| Crystal | Space group | System | Functional | Remark | Maximum long-time d-shell magnetic moment in the paramagnetic phase [Bohr magnetons] |
|---|---|---|---|---|---|
| SrPd4O8 | R-3m | in the SrNi4O8 lattice | PBEsol+DMFT | doubtful: a control may not isolate what it is meant to, or may not be quite as described | 0.439 |